* Sc2TaNbO8 [P2], P2 order with 50% unlike pairs: WC (remark: doubtful: it includes the strain energy of another functional's geometry) energy per atom referenced to the P2-ordered phase with 75% unlike pairs 49.23 meV/atom